Simulation summary

1. ScHf2In3 [P4/mmm, No. 123]: r2SCAN calculated band gap Eg 0.0 eV
2. Li8SiO6 [P63cm]: HSE06 calculated band gap Eg 6.5 eV
3. Sr2CoO2Br2 [I4/mmm, No. 139]: HSE06 calculated band gap Eg 4.1 eV
4. cubic Li2S: HSE06 calculated band gap Eg 4.3 eV
5. MgAl2Si6O16 [P1, No. 1]: HSE06 calculated band gap Eg 6.6 eV
6. Li2MnHfS4 [P2/m]: HSE06 calculated band gap Eg 1.2 eV
7. Ca4GaBi [C2/c]: HSE06 calculated band gap Eg 0.0 eV
8. Mn3Bi2Se2 [C2/m, No. 12]: HSE06 calculated band gap Eg 0.0 eV
9. ordered CuTe0.5Se0.5S [Cmc21, No. 36]: r2SCAN calculated band gap Eg 0.3 eV
10. Ni4Pt5 [I4/mmm, No. 139]: HSE06 calculated band gap Eg 0.0 eV
11. KCu3P3O8F6 [C2/c, No. 15]: HSE06 calculated band gap Eg 4.3 eV
12. La6Rh3Au [P21/m]: r2SCAN calculated band gap Eg 0.0 eV
13. Sc7InS5 [Cmcm, No. 63]: HSE06 calculated band gap Eg 0.0 eV
14. Ca4Pd2PtAg [R-3m, No. 166]: r2SCAN calculated band gap Eg 0.0 eV
15. Y3ONTe2 [Pnma]: HSE06 calculated band gap Eg 1.8 eV
16. Rb3La3PaS8 [R-3m, No. 166]: HSE06 calculated band gap Eg 1.8 eV